First-principles data

Within HSE06, oxygen vacancy (V_O) in amorphous InGaZnO₄ quenched at 270 K/ps (realization no. 2 of the 168-atom cell, electron chemical potential at the CBM, atomic reference ½O₂) (remark: a learned potential made the glass; not checked against measurements) is found to have an E_form (q = 0, most stable site) of 2.51 eV.